Computed values

r2SCAN+rVV10 predicts that a surface Cu atom (bonded to H and 9 Cu; level with the adsorbate-free surface's top heavy atom; one of 3 alike) beside reacted Ge2H6 (split into Ge2H5 (on Cu) and H (on Cu)) on bare Cu(111) surface (coverage 1.14 per nm²) (remark: other products may be lower) has a length of the Cu–H bond of 1.71 Å, a shortest Cu–Cu bond length of 2.49 Å and a max. Cu-Cu bond distance of 2.57 Å.